DFT results

Formula & Space group & Theory & Difference between the direct and fundamental band gaps (HSE06+SOC) [eV] & Spin–orbit lowering of the HSE06 gap Eg [eV] \\
\hline
Na2LiSb & #194 & HSE06 with spin-orbit coupling & 0.00 & 0.20 \\